Simulation summary

ordered Sn0.25Ge0.5Si0.25O2 (space group P-1) by GGA-PBE (remark: doubtful: it includes the strain energy of another functional's geometry) => ΔH_mix relative to Ge3SiO8 (C2/m) and Sn3SiO8 (C2/m) 25.64 meV atom⁻¹